Simulation summary

Task: estimate the r2SCAN meta-GGA result for O_i at the SiO2/GaN interface for both polarities of GaN (3.0 Å into the GaN from interface 1, the Ga face, (0001), of GaN against SiO2, bonded to 4 Ga at charge +2, bonded to 3 Ga + 1 N at charge 0, Fermi level at the VBM of GaN, against O2 molecules) (remark: one site in one model; not checked against measurements).
Answer: defect formation energy in charge state 0 1.37 eV

Q: What does r2SCAN+rVV10 give for W(NtBu)2(NMe2)2 adsorbed on bare wurtzite ZnO(10-10) (molecular adsorption, coverage 0.54 nm⁻²)?
A: The total Bader charge summed over the adsorbate atoms, net of nuclear charge is 0.16 e and the VL shift upon adsorption is -0.87 eV.

Q: What does HISS give for In on Hf's site near the interface of amorphous HfO2 on amorphous In2O3 (5.4 Å into the amorphous HfO2 from interface 1, at a site bonded to 7 O, Fermi level at the VBM of amorphous In2O3, against tetragonal In and hcp Hf) (remark: one site in one model; includes a wider rearrangement of the stack; a hybrid's energy for a metal is a doubtful reference; not checked against measurements)?
A: The defect formation energy in charge state +1 is 6.33 eV.

Q: What does HSE06 on r2SCAN geometries give for a Zn atom (bonded to 4 O; 3.88 Å from the defect) at an O vacancy holding one H (charge +1; as H on metal; the missing O was bonded to 1 Ga and 2 Zn; nearest metals Ga at 1.7 Å, Zn at 1.9 Å, Zn at 2.1 Å, Ga at 3.2 Å and Zn at 3.2 Å) in a-GaZnO (Ga:Zn = 1:5) (remark: such values missed their lab check; a learned potential made the glass; the sign means little, as η is near 1)?
A: The QCC C_Q for Zn-67 is 18.7 MHz.